Computed values

RPBE//rev-vdW-DF2 run on reaction CHCHCHCHCC* + O* → CHCCHCHCC* + OH* on the Mo(110) surface (remark: not checked against measurements) finished: reaction energy (each species adsorbed separately) = 0.11 eV
RPBE//rev-vdW-DF2 run on loss of one H atom from adsorbed CH3CCHCCH3 to the Al/Rh-terminated RhAl(110) surface, leaving CH3CCHCCH2* and H* (remark: not checked against measurements) finished: reaction energy (each species adsorbed separately) = 0.22 eV
rev-vdW-DF2 run on reaction Ni(Me-amd)2* + H* → Ni(Me-amd)* + HMe-amd* on Ni/Si-terminated NiSi(111), HMe-amd: N,N'-dimethylacetamidine, Me-amd: N,N'-dimethylacetamidinate (remark: this method puts whole depositions too far uphill) finished: reaction energy (each species adsorbed separately) = -0.93 eV
ωB97M-V//r2SCAN+rVV10 run on hydroxylated anatase TiO2(001), with 4.7 terminal OH per nm², reaction O-H* + O-TiCl3* → (O)2TiCl2* + HCl (later ligand exchange; following O-H* + TiCl4 → O-TiCl3* + HCl; the grafted Ti is bonded to one O and one OH of the surface), 1.28 nm² cell (remark: not checked against measurements) finished: reaction energy (to the separated products) = 0.36 eV, reaction energy (to the adsorbed products, before desorption) = 0.13 eV, desorption energy of the gaseous product = 0.23 eV